First-principles data

Q: What does DFT-PBEsol give for the (11-20) surface of In2AlP2As (P3m1) (6.1 Å film)?
A: The specific surface energy is 0.7 J m⁻².

Task: estimate the DFT (LDA) result for the (110) surface of Co2FeSi (Fm-3m) (4.0 Å film) (remark: doubtful: it includes the strain energy of another functional's geometry).
Answer: specific surface energy 2.9 J m⁻²

Task: estimate the MACE-MPA-0 (machine-learned potential) result for the (11-20) surface of MgScGaO4 (R3m) (4.9 Å film).
Answer: specific surface energy 1.2 J m⁻²

Q: What does DFT (LDA) give for the (001) surface of orthorhombic NiGe (Pnma) (11.7 Å film) (remark: doubtful: it includes the strain energy of another functional's geometry)?
A: The specific surface energy is 1.9 J m⁻².

Q: What does DFT-PBEsol give for the (001) surface of α-Sr2VO4 (I4/mmm) (12.6 Å film)?
A: The specific surface energy is 0.7 J m⁻².

Q: What does PET-OMAD-S (machine-learned potential) give for the (10-10) face of 1T-RhTe2 (P-3m1) (13.5 Å film)?
A: The specific surface energy is 0.8 J m⁻².

Q: What does PET-OMat-S (machine-learned potential) give for the (100) face of orthorhombic NaAu2CdGe2 (Imm2) (6.4 Å film)?
A: The specific surface energy is 0.5 J m⁻².

Task: estimate the MACE-MPA-0+D3(BJ) (machine-learned potential) result for the (11-20) face of rhombohedral Ga3B2As4Sb (R3m) (7.7 Å film).
Answer: specific surface energy 0.5 J m⁻²